DFT results

r2SCAN+SOC gives La2MnCoSi6 (Amm2) (-2.25% biaxial strain in the (001) plane) a density of states within about 0.2 eV of the Fermi level of 0.408 states/eV per atom, an energy relative to the unstrained cell of 12.03 meV/atom and a mean in-plane stress, positive in tension of -5.140 GPa.
DFT-LDA predicts that LaCu3Si (P4mm, #99) has a density of states within about 0.2 eV of the Fermi level of 0.598 states/eV per atom.
rSCAN predicts that NbMn4Mg (F-43m) has a density of states within about 0.2 eV of the Fermi level of 0.609 states/eV per atom, a spin polarisation near the Fermi level of -5.87 % and a largest spin moment on one atom of 3.693 μB.
MS0 predicts that HgTe (P6_3/mmc, #194) has a density of states within about 0.2 eV of the Fermi level of 0.415 states/eV per atom and a mean Fermi velocity of 7.425 10⁵ m/s.
r2SCAN meta-GGA predicts that TiTaNb2N4 (P4mm, #99) has a density of states within about 0.2 eV of the Fermi level of 0.431 states/eV per atom.
AM05 gives FeSb2 (I4/mcm, #140) a density of states within about 0.2 eV of the Fermi level of 0.988 states/eV per atom, a spin polarisation near the Fermi level of -43.81 % and a largest spin moment on one atom of 1.877 μB.
WC predicts that Co2TaAl3 (Cmmm, #65) has a density of states within about 0.2 eV of the Fermi level of 0.691 states/eV per atom.
DFT (PBEsol) gives HfPt2 (I4/mmm, #139) a density of states within about 0.2 eV of the Fermi level of 0.583 states/eV per atom, a mean Fermi velocity of 4.211 10⁵ m/s, a shear modulus (Hill average) of 44.42 GPa, a Young's modulus (Hill average) of 124.7 GPa and a Poisson's ratio (Hill average) of 0.404.